Computed values

RPBE//rev-vdW-DF2 gives the CH3NC(CH3)O adsorbate on Ru(0001) (remark: the same calculation in rev-vdW-DF2 missed its lab check) a formation energy (gas-phase reference states: CH4, NH3, H2O, H2) of 3.53 eV.

r2SCAN+rVV10//rev-vdW-DF2 predicts that CH3C(CH)CH2 adsorbed on Mo(321) (remark: the same calculation in rev-vdW-DF2 missed its lab check) has a formation energy referenced to gas-phase CH4 and H2 of 2.15 eV.

DFT-r2SCAN gives the H2 interstitial in melt-quenched amorphous InGaZnO4 (quench rate: 270 K/ps) (void-adjacent site average, EF = E_CBM, vs. H2(g)) (remark: a learned potential made the glass; not checked against measurements) an E_form (molecular H2, charge 0) of 0.04 eV.